formula & space group & theory & Hill shear modulus [GPa] & Young's modulus (Voigt–Reuss–Hill average) [GPa] & elastic stiffness constant C$_{11}$ [GPa] & elastic stiffness constant C$_{12}$ [GPa] & elastic stiffness constant C$_{13}$ [GPa] & elastic stiffness constant C$_{33}$ [GPa] \\
\hline
Bi2 Mg2 Na1 Rb1 & P4mm & SG4 & 9.07 & 22.98 & 49.62 & 5.74 & 9.91 & 15.71 \\